Within PBE, AuCr2MnO4 in C2/m is found to have a crystal density of 7.331 g/cm³, a mean NN distance of 1.993 angstrom, an a-axis length of 12.19 angstrom, a lattice parameter b of 3.037 angstrom, a cell length c of 5.192 angstrom and a β (conventional cell) of 98.14 deg.

Within PBEsol, tetragonal Al2CuPtNi2 in P-4m2 is found to have a crystal density of 7.931 g/cm³, a mean NN distance of 2.416 angstrom, an a-axis length of 4.130 angstrom, a cell length c of 5.279 angstrom and an average distance from the Ni site to its 10 nearest neighbors of 2.677 angstrom.